HSE06 hybrid DFT gives the (100) surface of monoclinic Si2GeSn (P2/m) (6.7 Å film, hydrogen-capped) an EA of 3.68 eV.
DFT (PBEsol) gives tetragonal Rb2AgAuH6 (I4/mmm) a hole effective mass (harmonic mean over directions) of 0.314 m₀, a shear modulus (VRH average) of 11.92 GPa, an isotropic Young's modulus in the Voigt–Reuss–Hill (VRH) scheme of 29.13 GPa, an elastic stiffness c11 of 33.95 GPa and an elastic stiffness c12 of 4.07 GPa.
r2SCAN meta-GGA predicts that the (100) surface of LaZnNiGe2 (I-4m2) (6.2 Å film) has a WF of 3.99 eV.
r2SCAN meta-GGA predicts that VCr5W2 (C2) has a density of states N(E) averaged over approximately EF ± 0.4 eV of 0.570 states/eV per atom and a formation energy referenced to the Immm phases of V3W and Cr3W of -39.37 meV/atom.